First-principles data

Calculations on Zr-site P (PZr) in cubic ZrN with PBEsol (remark: not checked against measurements) yield a relaxation volume of -1.2 Å³, a slope of the formation energy with tensile biaxial strain in the (001) plane of 33 meV/% and a slope of the formation energy with tensile strain under uniaxial stress along [100] of 14 meV/%.

Calculations on the gas-phase protolysis WO(CH3O)Cl3 + CH3OH → WO(CH3O)2Cl2 + HCl with ωB97X-D3(BJ) yield an activation entropy at 298 K and 1 bar (from separated reactants, singlet path) of -171.5 J/(mol K) and a zero-point contribution to the activation enthalpy (from separated reactants, singlet path) of -8.0 kJ/mol.